DFT results

According to r2SCAN+rVV10, CuAlTe2 (space group I-42d) has a formation enthalpy of -0.40 eV/atom.